compound & space group & method & energy of mixing from K2TlI3 and Rb2TlI3 in the Immm structure [meV/atom] \\
\hline
KRbTlI$_3$ & C2/c, no. 15 & SOGGA & 0.861 \\